Ba$_3$InPt (C2/m, No. 12) | DFT (r2SCAN) | DOS at the Fermi level: 0.69 per eV per atom